Computed values

Formula & Case & Functional & Remark & Classical hole capture barrier at charge -3 from the configuration coordinate diagram [eV] \\
\hline
monoclinic hafnium oxide & $\mathrm{Sr_{Hf}}$-$\mathrm{H_{i}}$ associate, μ$_{tot}$(q = -2) = 1 μB, μ$_{tot}$(q = -3) = 0 μB & HISS & one charge is never the lowest (negative U); the pair isn't bound at some charges; one vibration describes it poorly; the host also self-traps holes; from an extrapolated curve; such barriers missed their lab check, and real ones can be far lower & 0.83 \\